Computed values

chalcopyrite GaCuTe2 (110) surface (space group I-42d), against: TiO2 by band alignment (HSE06, as a correction to r2SCAN+rVV10) => HSE06 electron injection barrier from rutile TiO2 at the most stable facet 1.19 eV, HSE06 hole injection barrier from rutile TiO2 -3.18 eV, limiting carrier injection barrier from rutile TiO2 (HSE06) -3.18 eV
scheelite-type KTcO4 (space group I41/a), (001) surface by band alignment (HSE06, as a correction to r2SCAN+rVV10) (remark: about 1.1 eV more on a face of like energy) => HSE06 electron injection barrier from rutile TiO2 at the most stable facet 0.96 eV
Ga2MgSiN4 (110) surface (space group Pmn2_1), against: TiO2 by band alignment (HSE06, as a correction to r2SCAN+rVV10) (remark: about 0.8 eV less on a face of like energy) => HSE06 electron injection barrier from rutile TiO2 at the most stable facet 3.62 eV